Calculated properties

## Ba2GaTaO6 (space group Fm-3m), electron transport
r²SCAN + SOC results
peak relaxation-time-normalized power factor at room temperature: 20 ×10¹⁰ W/(m K² s)
peak relaxation-time-normalized power factor at 600 K: 42 ×10¹⁰ W/(m K² s)
peak relaxation-time-normalized power factor at 900 K: 50 ×10¹⁰ W/(m K² s)

## Ta3Ga2 (space group P4/mbm), valence-band holes
HSE06 + SOC results
thermopower S with 1e+18 carriers/cm³ at 900 K: 21 uV/K
thermopower S with 1e+19 carriers/cm³ at 900 K: 21 uV/K
thermopower S with 1e+20 carriers/cm³ at 900 K: 20 uV/K
thermopower S with 1e+21 carriers/cm³ at 900 K: 18 uV/K